First-principles data

* IrPd2 (space group I4/mmm): PBEsol+DMFT largest persistent d-electron local moment in the paramagnet 0.063 μB, largest unscreened (instantaneous) d-shell local moment 0.768 μB, mass enhancement factor 1.057
* zirconium iron antimonide (ZrFe2Sb) (space group #194): PBEsol+DMFT (remark: not the ground state) largest persistent d-electron local moment in the paramagnet 1.135 μB, largest unscreened (instantaneous) d-shell local moment 2.043 μB, mass enhancement factor 2.686
* calcium lanthanum nickel arsenide (CaLaNi4As4) (space group #123): PBEsol+DMFT largest persistent d-electron local moment in the paramagnet 0.056 μB, largest unscreened (instantaneous) d-shell local moment 0.967 μB, mass enhancement factor 1.230
* Sc4RhCo2Hg intermetallic (space group #166), (0001)-plane biaxial strain: -2.4%: PBEsol+DMFT largest persistent d-electron local moment in the paramagnet 0.323 μB, largest unscreened (instantaneous) d-shell local moment 1.452 μB, mass enhancement factor 1.351